Computed values

| Crystal | System | Method | Remark | Deformation energy of the surface [eV] | Deformation energy of the adsorbate [eV] | Interaction energy of the deformed adsorbate and surface [eV] | Nonlocal dispersion term of the adsorption energy [eV] |
|---|---|---|---|---|---|---|---|
| Hf(NEtMe)4 adsorbed on amorphous SiO2 with 2.1 OSiMe3 and 2.1 OH per nm² | intact molecule, surface coverage 0.69 nm^-2 | r2SCAN+rVV10 | one small patch, and a learned potential made the glass; the surface is metastable, as it has a lower form | 0.08 | 0.05 | -1.07 | -0.86 |